Calculated properties

According to r²SCAN, an In atom (bonded to 6 O; 3.29 Å from the defect) at an O vacancy holding one H (charge +1; as H on metal; the missing O was bonded to 3 In; nearest metals In at 2.3 Å, In at 2.7 Å, In at 2.8 Å, In at 2.8 Å and In at 3.6 Å) in In$_2$O$_3$ in the amorphous state (remark: not checked against measurements; a learned potential made the glass; without the cell's charged background, about 0.2 eV higher per unit of positive charge; with the core hole its sign may differ) has an initial-state indium 1s core-electron binding energy minus its mean value in the film without defects of -0.09 eV and an initial-state ΔBE(In 1s) vs. the same atom without the defect of -0.01 eV.

At the r²SCAN level, an In atom (neighbours O at 2.07, 2.13, 2.19, 2.22, 2.25 and 2.36 Å; nearest metal Ga at 3.17 Å; 2.63 Å from the defect) at interstitial H (charge +1; as a hydroxyl; nearest metals Zn at 2.4 Å, In at 2.6 Å, In at 2.7 Å, In at 2.8 Å and In at 2.8 Å) in a-InGaZnO$_4$ (cooling rate 3 K/ps) (remark: not checked against measurements; a learned potential made the glass; without the cell's charged background, about 0.2 eV higher per unit of positive charge; with the core hole its sign may differ) shows an initial-state indium 1s core-electron binding energy minus its mean value in the film without defects of -0.04 eV and an initial-state ΔBE(In 1s) vs. the same atom without the defect of 0.22 eV.

According to r²SCAN, an In atom (bonded to 5 O; to 6 O without the defect; 2.56 Å from the defect) at an O vacancy holding one H (charge +1; as H on metal; the missing O was bonded to 2 In, 1 Ga and 1 Zn; nearest metals Ga at 2.0 Å, Zn at 2.2 Å, In at 2.4 Å, In at 2.6 Å and In at 2.8 Å) in amorphous mixed oxide of indium, gallium and zinc in the atomic proportions 4:1:1 (remark: not checked against measurements; a learned potential made the glass; without the cell's charged background, about 0.2 eV higher per unit of positive charge; with the core hole its sign may differ) has an initial-state indium 1s core-electron binding energy minus its mean value in the film without defects of 0.17 eV and an initial-state ΔBE(In 1s) vs. the same atom without the defect of 0.31 eV.

According to r²SCAN, an In atom (bonded to 5 O; to 6 O without the defect; 3.98 Å from the defect) at interstitial H (charge +1; as a hydroxyl; nearest metals Zn at 2.4 Å, Zn at 2.5 Å, Zn at 2.5 Å, Zn at 2.5 Å and In at 2.6 Å) in a-InZnO (In:Zn = 1:3) (remark: not checked against measurements; a learned potential made the glass; without the cell's charged background, about 0.2 eV higher per unit of positive charge; with the core hole its sign may differ) has an initial-state indium 1s core-electron binding energy minus its mean value in the film without defects of 0.14 eV and an initial-state ΔBE(In 1s) vs. the same atom without the defect of 0.08 eV.